DFT results

fluorinated monoclinic HfO2(001), with 7.6 bridging F per nm², surface O atom (bonded to 2 Hf, and to Si of the adsorbate; level with the adsorbate-free surface's top heavy atom) beside reacted SiMe3Cl (split into C3H9Si (on O) and Cl (on Hf)), coverage 0.95 per nm² | PBEsol ΔSCF on r2SCAN+rVV10 geometries (remark: its lab check passed, but had no case like this; one of several forms of this termination; the surface is metastable, as it has a lower form; other products may be lower) | O 1s core ionization energy (relative to the vacuum level of the surface with no adsorbate, calibrated using one experimental peak): 537.07 eV | EB(O 1s) − EB(substrate O 1s): 0.55 eV
amorphous Al2O3 bearing 7.2 OH groups per square nanometer, surface O atom (bonded to H and 2 Al, and to Hf of the adsorbate; donating an H bond to O; 1.5 Å below the adsorbate-free surface's top heavy atom) beside intact adsorbed Hf(OMe)4, areal coverage of 0.90 per square nanometer | PBEsol ΔSCF on r2SCAN+rVV10 geometries (remark: its lab check passed, but had no case like this; one small patch, and a learned potential made the glass; the surface is metastable, as it has a lower form; partly dissociated, with a bond stretched by over 18%; a bond of the surface opens) | O 1s core ionization energy (relative to the vacuum level of the surface with no adsorbate, calibrated using one experimental peak): 537.40 eV | EB(O 1s) − EB(substrate O 1s): 1.36 eV
amorphous SiO2 bearing 4.1 OH groups per square nanometer, surface O atom (bonded to Si, and to Si of the adsorbate; 0.4 Å below the adsorbate-free surface's top heavy atom) beside the adsorbed product of the step O-SiH2I* + H2O → O-SiH2(OH)* + HI (earlier: SiH2I2 binds at O-H and loses I as HI), areal coverage of 0.69 per square nanometer | PBEsol ΔSCF on r2SCAN+rVV10 geometries (remark: its lab check passed, but had no case like this; one small patch, and a learned potential made the glass; the surface is metastable, as it has a lower form; the product may have lower forms) | O 1s core ionization energy (relative to the vacuum level of the surface with no adsorbate, calibrated using one experimental peak): 538.13 eV | EB(O 1s) − EB(substrate O 1s): -0.03 eV
silicon (100) surface in the 2×1 reconstruction with one hydrogen atom bonded to each dimer atom, O atom (in COS; bonded to C) of reacted COS (inserted into a surface Si-Si bond), areal coverage of 0.85 per square nanometer | PBEsol ΔSCF on r2SCAN+rVV10 geometries (remark: its lab check passed, but had no case like this; other products may be lower; less sure, as electrons probably drifted into a level that the hole pulls down) | O 1s core ionization energy (relative to the vacuum level of the surface with no adsorbate, calibrated using one experimental peak): 535.78 eV
AlN(0001), with OH on three in four of the top Al atoms and H2O on the rest, surface O atom (bonded to 2 H and Al; donating an H bond to Cl, donating an H bond to O; level with the adsorbate-free surface's top heavy atom) beside reacted HfCl4 (split into Cl3Hf (on O) and Cl (with no bond to the surface)), coverage 1.00 per nm² | HSE06 ΔSCF on r2SCAN+rVV10 geometries (remark: its lab check passed, but had no case like this; the slab has an unscreened polarization field; the surface is metastable, as it has a lower form; the slab's own field lowers the top's lines by roughly 0.55 eV against the substrate's; other products may be lower) | O 1s core ionization energy (relative to the vacuum level of the surface with no adsorbate, calibrated using one experimental peak): 537.66 eV
amorphous InGaZnO4 bearing 6.9 OH groups per square nanometer, surface O atom (bonded to Zn and Ga, and to Si of the adsorbate; 0.4 Å below the adsorbate-free surface's top heavy atom) beside reacted SiHCl3 (split into Cl2HSi (on O) and Cl (on Ga)), areal coverage of 0.86 per square nanometer | HSE06 ΔSCF on r2SCAN+rVV10 geometries (remark: its lab check passed, but had no case like this; one small patch, and a learned potential made the glass; the surface is metastable, as it has a lower form; other products may be lower) | O 1s core ionization energy (relative to the vacuum level of the surface with no adsorbate, calibrated using one experimental peak): 536.66 eV | EB(O 1s) − EB(substrate O 1s): 2.12 eV
hydroxylated monoclinic ZrO2 (-111) facet with 4.5 μ-OH groups per nm², O atom (in C4H13N2OZr; bonded to H and Zr, and to Zr of the surface) of the adsorbed product of the step O-Zr(NMe2)3* + H2O → O-Zr(NMe2)2(OH)* + HNMe2 (earlier: Zr(NMe2)4 binds at O-H and loses NMe2 as HNMe2), areal coverage of 0.75 per square nanometer | HSE06 ΔSCF on r2SCAN+rVV10 geometries (remark: its lab check passed, but had no case like this; the product may have lower forms) | O 1s core ionization energy (relative to the vacuum level of the surface with no adsorbate, calibrated using one experimental peak): 536.72 eV | EB(O 1s) − EB(substrate O 1s): 2.09 eV